DFT results

HSE06-D3(BJ)//r²SCAN+rVV10 gives the etch step H(g) → H (on its neighbour Si), with the surface's Si-Si parted (the first reaction of H• near the Si-Si dimer bond of (*O)(*Si)(*SiH)SiH; O inserted in one of its back bonds) on silicon (100)-(2×1) with a single hydrogen on each dimer atom (1.18 nm² cell) (remark: not checked against measurements) an energy of the product relative to the separated reactants of -0.89 eV.
LAK gives AgCdSb in F4̄3m (r2SCAN structure) (remark: without dispersion, so weakly bound layers or chains may lie too far apart) a ρ₀ × λ, isotropic constant electron mean free path of 19.8 ×10⁻¹⁶ Ω m².
r²SCAN+rVV10 predicts that the ligand transfer F* + AlCl(CH3)2 → CH3* + AlFCl(CH3), which hands CH3 to a top Li atom (originally bonded to 5 F) on LiF(100) (1.18 nm² cell) (remark: not checked against measurements) has a ΔE_ads before reaction (negative if bound) of -1.45 eV, an E_rxn, isolated reactants to isolated products of 1.64 eV, a ΔE_rxn (separated reactants → adsorbed products, before desorption) of -0.03 eV and a desorption energy (E_des) of the gas-phase product of 1.67 eV.
transition-state theory on RPBE//r²SCAN+rVV10 gives the reaction O-MoCl3(OH)* + H2O → O-MoCl2(OH)2* + HCl (co-reactant's ligand exchange; following O-H* + MoCl5 → O-MoCl4* + HCl and then O-MoCl4* + H2O → O-MoCl3(OH)* + HCl; the grafted Mo is bonded to one O of the surface) on silanol-terminated SiO₂(101) in the α-cristobalite structure, α_OH = 4.9 OH/nm² (single silanols only) (1.63 nm² cell) (remark: r2SCAN+rVV10 missed its lab check on barriers; the products lie above the transition state) a log10(k/s⁻¹) from the adsorbed state at 400 °C of 7.1.
DFT (r2SCAN) predicts that substitutional S on Al sites at the Σ3 (112)[11̄0] STGB in CsCl-structured NiAl (4.98 solute atoms per nm²) (remark: the solute changed the boundary's structure) has a nearest-neighbour S–Ni spacing (minimum) of 2.12 Å, a nearest-neighbour S–Al spacing (minimum) of 2.45 Å, a net atomic charge of the S solute from Bader analysis of -1.03 e and a normal expansion relative to the clean grain boundary of 0.09 Å.
r²SCAN+rVV10 gives a Ga dangling bond (backed by three N) near the interface of HfO2 on GaN(0001) (0.7 Å into the GaN from interface 1, the Ga face, (0001), of GaN against HfO2, total charge 0, reaction: Ga• + H2 → Ga-H + H) (remark: one path at one site in one model; the released atom ends up bonded, not free; a doubtful saddle; no saddle lies above both ends; not checked against measurements) an E_a,fwd of 0.81 eV.
r²SCAN+rVV10 predicts that a β-Ga₂O₃(2̄01) slab in vacuum (8 cation layers, bulk space group C2/m) (indexed on a 12.2 × 3.0 × 5.8 Å cell, bare) (remark: not checked against measurements) has a bond length averaged over cation layer 1 as counted from each of the two surfaces of 1.915 Å, a bond length averaged over cation layer 2 as counted from each of the two surfaces of 1.926 Å, a bond length averaged over cation layer 3 as counted from each of the two surfaces of 1.930 Å and a bond length averaged over cation layer 4 as counted from each of the two surfaces of 1.930 Å.
rev-vdW-DF2 on r²SCAN+rVV10 geometries predicts that the reaction Si-CH3 + NH3 → Si-NH2 + CH4 of one molecule with one Si-CH3 bond in hydrogenated amorphous silicon carbide (SiC:H) with 42% H (modelled as Si40C44H60) (at one 1.88 Å bond picked as typical, with the attacked Si bonded to 4 C, and the leaving C to 3 H and 1 Si at angles of 106°, 108° and 120° to the bond) (remark: barely checked against measurements; the glass is a bond-switching model; probably about 0.2 eV too low, to judge by coupled cluster on molecules) has a ΔE‡ (relative to the separated gas molecule and glass) of 2.48 eV and an activation energy relative to the molecule's lowest-energy state next to the bond of 2.40 eV.
hybrid DFT (HSE06) gives Sb substituting for La (Sb_{La}) in hexagonal La₂O₃ in P3̄m1 (in its lowest form at each charge) (remark: not checked against measurements) a lowest eigenvalue of the elastic dipole tensor in charge state -2, with the Fermi level at the VBM (positive for lattice expansion) of 10.0 eV, an elastic dipole tensor, middle principal component, q = -2, E_F at VBM, positive if the defect expands the lattice of 18.0 eV and a highest principal component of the elastic dipole tensor, P_max (charge state -2, Fermi level at the valence band maximum, positive for expansion of the host) of 23.4 eV.
HSE06 on r²SCAN geometries gives an In atom (with a share of the trapped electrons; neighbours O at 2.12, 2.14, 2.16 and 2.33 Å; nearest metal In at 2.90 Å; 3.68 Å from the defect) at an O vacancy holding one H (charge -1; as H on metal; the missing O was bonded to 3 In; nearest metals In at 2.0 Å, In at 2.2 Å, In at 2.3 Å, Ga at 3.2 Å and Zn at 3.6 Å) in low-density a-InGaZnO₄ model with ρ = 4.75 g·cm⁻³ (remark: such values missed their lab check, which had only other elements; a learned potential made the glass; it may ionize in a larger cell; metals trap two of the electrons, and in HSE06 such forms are almost never as stable as charge +1) an indium-115 quadrupolar coupling C_Q of 132 MHz and an electric field gradient asymmetry parameter of 0.70.
RPBE ΔSCF on r²SCAN+rVV10 geometries gives a surface Ru atom (bonded to H, 6 Al and 4 Ru, and to C of the adsorbate; level with the adsorbate-free surface's top heavy atom) beside reacted HfCp(NMe2)3 (split into C11H22HfN3 (on Al and Ru) and H (on Ru)) on clean RuAl(110) slab (coverage 1.00 per nm²) (remark: its lab check passed, but had no case like this; other products may be lower) a Ru 3d5/2 CLS relative to the substrate component of -0.03 eV.
scalar-relativistic LDA gives a single gas-phase pair of neutral Rb and Hf atoms (lowest electronic state found, relative to the separate atoms) (remark: not checked against measurements; lacks spin-orbit coupling, which matters here) a two-body interaction energy at 1.1 Å separation of 141.7 eV, a two-body interaction energy at 1.2 Å separation of 93.46 eV, a two-body interaction energy at 1.3 Å separation of 62.69 eV, a two-body interaction energy at 1.4 Å separation of 42.30 eV, a two-body interaction energy at 1.5 Å separation of 28.78 eV and a two-body interaction energy at 1.6 Å separation of 19.55 eV.